| formula | case | functional | remark | Zn 2p XPS binding energy shift vs. the mean over Zn atoms in the defect-free film [eV] |
|---|---|---|---|---|
| a-InGaZnO4 | Zn atom (with a share of the trapped electrons; neighbours O at 1.94, 2.00 and 2.20 Å; nearest metal In at 2.67 Å; 1.86 Å from the defect) at an O vacancy (charge 0; the missing O was bonded to 2 In, 1 Ga and 1 Zn; nearest metals In at 1.8 Å, Zn at 1.9 Å, Ga at 2.2 Å, In at 2.7 Å and Zn at 3.2 Å) | HSE06 ΔSCF on r2SCAN geometries | not checked against measurements; a learned potential made the glass | -0.13 |